DFT results

| Formula | System | Theory | Remark | Lower bound on log10 of the Ru(0001):hydroxylated Si3N4 uptake-rate ratio at 250 °C | Lower bound on log10 of the Ru(0001):hydroxylated Si3N4 uptake-rate ratio at 350 °C | Upper limit of log10 of the uptake rate on Ru(0001) over that on hydroxylated Si3N4 at 250 °C | Upper limit of log10 of the uptake rate on Ru(0001) over that on hydroxylated Si3N4 at 350 °C |
|---|---|---|---|---|---|---|---|
| clean (0001) face of ruthenium versus the (0001) face of β-Si3N4 carrying 6.0 OH and 6.0 NH groups per square nanometer | initial uptake of tricarbonyl(trimethylenemethane)ruthenium after the inhibitor bis(dimethylamino)dimethylsilane (100 Pa; a layer with a one-molecule gap in each cell wherever it stays), precursor at 10 Pa | transition-state theory on rev-vdW-DF2//r2SCAN+rVV10 (no better than guessing on published processes) | this method missed its lab check on sticking probabilities; first steps on ideal surfaces, not a film's selectivity; the limits are for a further step that takes 1 s or no time; the slab has a lower form; this approach missed its lab check on selectivity; uptake on Ru(0001) may be too high | 13.0 | 11.6 | 15.4 | 14.6 |